First-principles data

Within r²SCAN+rVV10, K₂NbVN₄ (No. 51) is found to have an average volume per atom of 15.6 A^3/atom.

Gd₄C₂NF (No. 166) was studied in HSE06, where its electronic band gap at the HSE06 level equals 0.16 eV.

Within r2SCAN, Ca₅Pt₃Au₂ (No. 63) is found to have a net magnetic moment μ of 0.00 μB per atom.

EuZnGe (P63/mmc) was studied in r2SCAN, where its B0 equals 56 GPa.